Simulation summary

## LiMgPdSn (F-43m)
RPBE results
remark: +0.95 eV on another face
E_ads of CH3 (RPBE): 0.61 eV